First-principles data

Within PW91, LiSn2As2 in R-3m is found to have a mean density of states in a window of roughly ±0.2 eV centred on EF of 0.306 states/eV per atom.
Ni2In3 in P-3m1 was studied in WC, where its mean density of states in a window of roughly ±0.2 eV centred on EF equals 0.339 states/eV per atom.
the BeFeCoSi (110) surface in #216 (9.4 Å thin film) was studied in GGA-PBEsol (remark: doubtful), where its mean density of states in a window of roughly ±0.2 eV centred on EF equals 0.776 states/eV per atom.
Within r2SCAN+rVV10, WC-type NbN in #187 is found to have a mean density of states in a window of roughly ±0.2 eV centred on EF of 0.084 states/eV per atom.
Within DFT-LDA, the (111) surface of LaIn3 in Pm-3m (5.4 Å film) is found to have a mean density of states in a window of roughly ±0.2 eV centred on EF of 0.544 states/eV per atom.
the L10 MnGa (110) surface in #123 (9.6 Å thin film) was studied in AM05, where its mean density of states in a window of roughly ±0.2 eV centred on EF equals 0.684 states/eV per atom, its electron spin polarization in an energy window around EF equals -22.71 % and its largest local spin magnetic moment μ_spin equals 3.268 μB.
Within GGA-PBEsol, the CdSnS2 (110) surface in #123 (5.6 Å thin film) is found to have a mean density of states in a window of roughly ±0.2 eV centred on EF of 0.167 states/eV per atom.
Within r²SCAN, the AgFeAs (001) surface in #129 (18.3 Å thin film) (remark: doubtful) is found to have a mean density of states in a window of roughly ±0.2 eV centred on EF of 0.428 states/eV per atom.